Calculated properties

Within r2SCAN+SOC, the (0 0 1) surface plane of Pd8AuIn2 in Immm (12.0 Å thick film) is found to have a vacuum work function of 4.76 eV.
Within PBEsol, the (10-10) surface plane of Fe3Al2Si in P63/mmc (12.4 Å thick film) is found to have a density of states within about 0.2 eV of the Fermi energy of 0.653 states/eV per atom, a spin polarization ratio near the Fermi energy of -43.03 % and a maximum local spin moment of 2.053 Bohr magnetons.
A neutral S vacancy (site 1 of 3) in a sheet of FeNb2S6 (27-atom cell) was studied in PBEsol, where its separation of the outermost nuclei along the surface normal equals 3.555 Å, its average nearest-neighbor outward relaxation at the defect site equals 0.171 Å and its largest displacement magnitude among host-lattice atoms equals 0.522 Å.
A tellurium dopant on a phosphorus site (6-fold site) in SrHfP2 in R3m (1/14 substitution) was studied in HSE06, where its density of states within about 0.4 eV of the Fermi energy equals 0.162 states/eV per atom.
Within r²SCAN, the (1 1 0) surface plane of MoRu2Ni2 in I4mm (3.7 Å thick film) is found to have a vacuum work function of 4.70 eV.
Within HSE06, a neutral Ni vacancy (next to 8 Cu and 4 Ni) in CoNi4Cu3 in P2/m (32-atom cell) (remark: doubtful: the run may have ended in a false, metastable or unconverged electronic or spin state) is found to have a density of states within about 0.4 eV of the Fermi energy of 0.283 states/eV per atom, a spin polarization ratio near the Fermi energy of -21.22 %, a net spin magnetisation per cell of 19.7 Bohr magnetons and a maximum local spin moment of 2.173 Bohr magnetons.
The (1 0 0) surface plane of MnPd2Ga in I4/mmm (4.0 Å thick film) was studied in r²SCAN, where its mean distance to the closest neighbouring atom equals 2.572 Å, its film thickness measured between the outermost atomic centers equals 2.318 Å and its minimum nearest-neighbour distance equals 2.556 Å.
Zr substituting for Nb (next to 2 Al and 12 Nb) in Nb8Al in Fmmm (12.5% Zr) was studied in r²SCAN, where its density of states within about 0.4 eV of the Fermi energy equals 1.052 states/eV per atom.
The (0 1 0) surface plane of Ca2VO4 in Pbam (4.6 Å thick film) was studied in HSE06, where its calculated band gap equals 3.12 eV.
The (110) surface of TaIrZn2 in F-43m (13.1 Å film) was studied in r²SCAN (remark: doubtful: the cells may differ in a second way, such as a distortion that only some of them made, so their differences needn't come from the stated change), where its vacuum work function equals 4.76 eV.
Within LDA, the (11-20) surface of BaAgZn2 in R3m (9.0 Å film) (remark: doubtful: it includes the strain energy of another functional's geometry) is found to have a surface energy σ of 0.82 J/m².
An indium dopant on a zinc site (next to 4 Ag, 2 Al and 6 Zn) in Ag2Zn5Al in I4/mmm (1/20 substitution) was studied in PBEsol, where its substitutional energy equals 0.50 eV.